Simulation summary

orthorhombic MnFeCo2Ni8 (Fmm2) was studied in r2SCAN, where its electronic density of states near the Fermi level (within about 0.4 eV) equals 0.829 states/eV per atom, its DOS spin polarization near E_F equals -64.11 %, its highest zone-center phonon frequency of the computed cell equals 344.3 cm-1, its maximum atom-resolved spin moment equals 3.510 μ_B and its mixing enthalpy with respect to Pmm2 FeCoNi4 and Pmm2 MnCoNi4 equals 3.323 meV/atom.
Within TPSS, trigonal Ti3Ta3Al2C4 (P3m1) is found to have an electronic density of states near the Fermi level (within about 0.4 eV) of 0.310 states/eV per atom.
trigonal BaCa3Al8 (P3m1) was studied in r2SCAN, where its electronic density of states near the Fermi level (within about 0.4 eV) equals 0.435 states/eV per atom.
Within TM, monoclinic Ti4Co7Ni (P2/m) is found to have an electronic density of states near the Fermi level (within about 0.4 eV) of 1.375 states/eV per atom.
Within AM05, orthorhombic TaTiRu10 (Imm2) is found to have an electronic density of states near the Fermi level (within about 0.4 eV) of 1.052 states/eV per atom.
tetragonal Zr2ZnIn (P4/mmm) was studied in r²SCAN+rVV10, where its electronic density of states near the Fermi level (within about 0.4 eV) equals 0.778 states/eV per atom.
monoclinic Y4Si3Ge (Cm) was studied in PBEsol, where its electronic density of states near the Fermi level (within about 0.4 eV) equals 0.531 states/eV per atom, its highest zone-center phonon frequency of the computed cell equals 339.4 cm-1 and its mixing enthalpy with respect to Cmcm YSi and Cmcm YGe equals 3.673 meV/atom.
MgCdSc8Zr2 (I4/mmm) (+1.6% biaxial strain in the (110) plane) was studied in SCAN+rVV10, where its electronic density of states near the Fermi level (within about 0.4 eV) equals 1.367 states/eV per atom.
Within mBEEF, cubic Cd3HgSe4 (Pm-3m) is found to have an electronic density of states near the Fermi level (within about 0.4 eV) of 0.183 states/eV per atom.
Within AM05, rhombohedral Y2CoNiSe6 (R-3) is found to have an electronic density of states near the Fermi level (within about 0.4 eV) of 0.554 states/eV per atom.
D022 vanadium trialuminide was studied in r2SCAN, where its electronic density of states near the Fermi level (within about 0.4 eV) equals 0.242 states/eV per atom.
MnCu2Al3 (Cmmm) was studied in HISS (remark: doubtful: it relaxed to a cell whose proportions differ from the given one's by over 8%), where its electronic density of states near the Fermi level (within about 0.4 eV) equals 0.238 states/eV per atom and its maximum atom-resolved spin moment equals 3.970 μ_B.
Within r2SCAN, monoclinic Tl4SiGe3P4 (Cm) is found to have an electronic density of states near the Fermi level (within about 0.4 eV) of 0.044 states/eV per atom.
Ir6Zn3ZrAl2 (Immm) (-1.5% biaxial strain in the (100) plane) was studied in HSE06, where its electronic density of states near the Fermi level (within about 0.4 eV) equals 0.173 states/eV per atom, its strain energy per atom equals 9.289 meV/atom and its average in-plane normal stress (+ tensile, − compressive) equals -7.349 GPa.
Mo2Ru2CoIrSi6 (Fmm2) was studied in HISS, where its electronic density of states near the Fermi level (within about 0.4 eV) equals 0.292 states/eV per atom and its mixing enthalpy with respect to Pmm2 MoRuCoSi3 and Pmm2 MoRuIrSi3 equals -0.029 meV/atom.
Al5InAs6 (P-31m) was studied in r2SCAN, where its electronic density of states near the Fermi level (within about 0.4 eV) equals 0.278 states/eV per atom, its highest zone-center phonon frequency of the computed cell equals 359.8 cm-1 and its mixing enthalpy with respect to P63/mmc AlAs and P63/mmc InAs equals 36.34 meV/atom.
hexagonal MoWRh6 (P-6m2) was studied in rSCAN, where its electronic density of states near the Fermi level (within about 0.4 eV) equals 0.752 states/eV per atom.
Within HSE06, triclinic Ta4W4TiRu (P-1) is found to have an electronic density of states near the Fermi level (within about 0.4 eV) of 0.534 states/eV per atom and a highest zone-center phonon frequency of the computed cell of 282.7 cm-1.
orthorhombic Ta3Ag2 (Fmmm) was studied in LDA, where its electronic density of states near the Fermi level (within about 0.4 eV) equals 0.611 states/eV per atom.
Within r²SCAN+SOC, orthorhombic Ag10PtAu (Fmmm) (biaxially strained by -1.5% in the (100) plane) is found to have an electronic density of states near the Fermi level (within about 0.4 eV) of 0.263 states/eV per atom.
orthorhombic Zr3Co4Ge4 (Immm) was studied in r²SCAN+rVV10, where its electronic density of states near the Fermi level (within about 0.4 eV) equals 0.673 states/eV per atom.
Within PBEsol, orthorhombic TiVIr2O8 (Immm) is found to have an electronic density of states near the Fermi level (within about 0.4 eV) of 0.424 states/eV per atom, a DOS spin polarization near E_F of 17.55 %, a VRH shear modulus G of 98.37 GPa, a Hill Young's modulus E_H of 263.1 GPa, a maximum atom-resolved spin moment of 0.426 μ_B and a VRH Poisson's ratio of 0.337.
Within LDA, monoclinic ReWCr10 (C2/m) (remark: doubtful: the run may have ended in a false, metastable or unconverged electronic or spin state) is found to have an electronic density of states near the Fermi level (within about 0.4 eV) of 1.028 states/eV per atom and a maximum atom-resolved spin moment of 0.001 μ_B.
monoclinic LaY2Fe3Si6 (C2/m) was studied in PBEsol, where its electronic density of states near the Fermi level (within about 0.4 eV) equals 0.703 states/eV per atom, its VRH shear modulus G equals 59.09 GPa, its Hill Young's modulus E_H equals 154.4 GPa, its highest zone-center phonon frequency of the computed cell equals 398.5 cm-1, its mixing enthalpy with respect to R-3m LaFeSi2 and R-3m YFeSi2 equals 13.15 meV/atom and its VRH Poisson's ratio equals 0.306.
tetragonal ZrTaC2 (P4mm) (lattice fixed to that of TiTaC2) was studied in PBEsol, where its electronic density of states near the Fermi level (within about 0.4 eV) equals 0.255 states/eV per atom.
Within r2SCAN, trigonal Li3Ag2HgAt6 (P31m) (lattice fixed to that of Li3Ag2AuAt6) is found to have an electronic density of states near the Fermi level (within about 0.4 eV) of 0.228 states/eV per atom.
orthorhombic Sc6Ir3CuAg2 (Immm) was studied in HSE06, where its electronic density of states near the Fermi level (within about 0.4 eV) equals 0.466 states/eV per atom and its mixing enthalpy with respect to Fm-3m Sc2IrCu and Fm-3m Sc2IrAg equals 0.502 meV/atom.
Within PBEsol, orthorhombic ZrCu2Si2 (Fmmm) (remark: doubtful: it relaxed to a cell whose proportions differ from the given one's by over 8%) is found to have an electronic density of states near the Fermi level (within about 0.4 eV) of 0.250 states/eV per atom.
Y3AlN (Pm-3m) was studied in optB86b-vdW, where its electronic density of states near the Fermi level (within about 0.4 eV) equals 0.389 states/eV per atom.
Ge3P4 (Fd-3m) was studied in PBEsol, where its electronic density of states near the Fermi level (within about 0.4 eV) equals 0.485 states/eV per atom.
hexagonal TiPt6Si4 (P-6m2) was studied in PBEsol, where its electronic density of states near the Fermi level (within about 0.4 eV) equals 0.499 states/eV per atom, its VRH shear modulus G equals 48.62 GPa, its Hill Young's modulus E_H equals 136.0 GPa, its C11 equals 293.5 GPa, its C12 equals 200.6 GPa and its C13 equals 183.1 GPa.
Within PBEsol+SOC, tetragonal MnCoAl4 (P4/mmm) is found to have an electronic density of states near the Fermi level (within about 0.4 eV) of 0.493 states/eV per atom, a maximum atom-resolved spin moment of 0.867 μ_B and a highest atom-resolved orbital moment m_L in absolute value of 0.032 μ_B.